Computed values

Formula; Space group; Case; Functional; Calculated electronic band gap [eV]
Cd5S3Se2; R3m; +1% biaxial strain in the (0001) plane; PBEsol; 0.63